First-principles data

HSE06 run on Rb2ZnGeSe4 (I-42m, #121) finished: theoretical band gap = 2.72 eV
r2SCAN run on Hf3Zr5N8 (R-3m) finished: shear modulus = 151 GPa, Young's modulus = 381 GPa